DFT results

Q: What does r2SCAN with semicore states give for a Ga atom (bonded to 5 O at 1.89 to 2.14 Å) in a-InGaZnO₄ obtained at a quenching rate of 3 K ps⁻¹ (quenched, defect-free, sample ID 1) (remark: such values missed their lab check; a learned potential made the glass)?
A: The quadrupole coupling C_Q of ⁷¹Ga is 10.9 MHz.